[r²SCAN with spin–orbit coupling] Pd8Pt2Ag in C2/m: magneto-crystalline anisotropy energy density K_MCA = 3.35 MJ/m³, magnetocrystalline anisotropy energy = 0.35 meV per magnetic atom, μ₀H_K = 37 T, κ (magnetic hardness) = 9.12, theoretical (BH)_max = 10 kJ/m³
[r2SCAN] Mg4P6ON12 in I-43m, T = 300 K: lattice contribution to the thermal conductivity = 39 W/m·K, κ_lat (grain size 100 nm) = 14 W/m·K, lattice thermal diffusivity αL = 19 mm²/s
[r²SCAN+rVV10] K2NpSnCl8 in P2/m: closest Np–Cl contact distance = 2.59 Å, closest Sn–Cl contact distance = 2.68 Å, closest K–Cl contact distance = 2.98 Å
[r²SCAN with HSE06 band edges] Mg6CdZnO8 in P4/mmm, vanadium incorporated on the Mg sublattice, at (0, 0, 0.5) on the 1b Wyckoff position: (+2/+1) charge transition level above the VBM = 0.58 eV, (+2/+1) charge transition level below the CBM = 2.38 eV, (+1/0) charge transition level above the VBM = 1.88 eV, (+1/0) charge transition level below the CBM = 1.08 eV
[r²SCAN+rVV10 shifted to the HSE06 gap] Ag2GeSiTe4 in Fmm2: direct absorption coefficient at 589 nm = 27 per μm
[r²SCAN+rVV10] monoclinic ScAl3N4(010) [wurtzite (11-20)] covered by orthorhombic Si2N2O(100): work of separation = 3.16 J/m2, interfacial dipole = 0.56 eV
[r²SCAN+rVV10 shifted to the HSE06 gap] β-ferrous selenide in P4/nmm: no(589 nm) = 3.79, c-axis refractive index at 589 nm = 2.61
[r2SCAN] Ba4IrAg in C2/c: electric field gradient Vzz at Ir = 6.27 ×10²¹ V/m², (Vxx − Vyy)/Vzz at the Ir site = 0.41, magnitude of the Ir quadrupole coupling constant = 124 MHz, highest-frequency Ir NQR line = 63.6 MHz
[r2SCAN] HfPd5Au6 in Immm: (Vxx − Vyy)/Vzz at the Hf site = 0.46
[r²SCAN with spin–orbit coupling] EuThF6 in Cmme: magneto-crystalline anisotropy energy density K_MCA = 0.20 MJ/m³, magnetocrystalline anisotropy energy = 0.16 meV per magnetic atom
[r²SCAN with spin–orbit coupling] Fe3Co3Ga2 in Pmmm: magneto-crystalline anisotropy energy density K_MCA = 0.58 MJ/m³, magnetocrystalline anisotropy energy = 0.057 meV per magnetic atom, μ₀H_K = 0.98 T, κ (magnetic hardness) = 0.57, theoretical (BH)_max = 449 kJ/m³
[r2SCAN] Y5SnSi2 in I4/mcm: electric field gradient Vzz at Sn = 0.02 ×10²¹ V/m², electric field gradient Vzz at Si = 2.21 ×10²¹ V/m², (Vxx − Vyy)/Vzz at the Si site = 0.44